compound & space group & case & functional & remark & surface energy [J/m2] \\
\hline
AlCrFe2 & Fm-3m & (111) surface & r2SCAN & - & 2.71 \\
Mo2MnB2 & P4/mbm & (201) surface & r2SCAN & - & 3.01 \\
Fe2P3O10 & P21/m & (10-1) surface & r²SCAN+U & - & 0.78 \\
Al2SiTe & Pna21 & (110) surface & r2SCAN & may be polar & 0.68 \\
ordered Mg0.5Zn0.5S & Pna21 & (010) surface & r2SCAN & - & 0.56 \\
ZnCu2GeTeS3 & P1 & (011) surface & r2SCAN & - & 0.42 \\
Ag4SnSe4 & Cmcm & (110) surface & r²SCAN+rVV10 & - & 0.31 \\
Sc7Al3 & Immm & (121) surface & r2SCAN & - & 1.35 \\
NbThSi3 & P63/mmc & (30-31) surface & r2SCAN & - & 1.69 \\
cubic BiRb3 & Fm-3m & (111) surface & r²SCAN+rVV10 & - & 0.24 \\
CsCl-type AlOs & - & (111) surface & PBEsol & - & 2.78 \\
NaNbO3 & R-3c & (11-26) surface & r2SCAN & - & 1.12 \\
Bi4MgO9 & P2/c & (11-1) surface & r2SCAN & - & 0.49 \\
HgCa3O4 & Pmmn & (100) surface & r²SCAN+rVV10 & - & 0.75 \\
BSb & F-43m & (110) surface & r2SCAN & - & 1.31 \\
β-NaFeO2-type ZnGeN2 & - & (120) surface & r2SCAN & - & 1.85 \\